{"compound": "monoclinic GeO8Si3", "space_group": "C2", "system": "-1% biaxial strain in the (001) plane", "method": "LAK", "electron effective mass [m0]": 0.53}
{"compound": "Cd5SeTe4", "space_group": "I-4", "system": "+4.5% uniaxial strain along [110], other dimensions held", "method": "LDA", "electron effective mass [m0]": 0.04}
{"compound": "orthorhombic BiO4Ta", "space_group": "Cmmm", "method": "PBE", "electron effective mass [m0]": 0.64}
{"compound": "cubic Br6Rb2Sn", "system": "+1% biaxial strain in the (110) plane", "method": "GLLB-SC", "electron effective mass [m0]": 0.49}
{"compound": "monoclinic O3SnZn", "space_group": "C2/m", "method": "PBE", "electron effective mass [m0]": 0.16}
{"compound": "orthorhombic AlGa4P5", "space_group": "Imm2", "system": "-3.6% biaxial strain in the (001) plane, other dimensions held", "method": "PBE", "remark": "doubtful: differences from other cells or methods may come from unequal k-meshes, smearings or other settings", "electron effective mass [m0]": 0.31}
{"compound": "defect chalcopyrite Ga2HgS4", "system": "-1% uniaxial strain along [001]", "method": "SCAN", "electron effective mass [m0]": 0.21}
{"compound": "cubic RuS2", "space_group": "Pa-3", "system": "on the lattice of RuSe2", "method": "PBEsol", "electron effective mass [m0]": 0.41}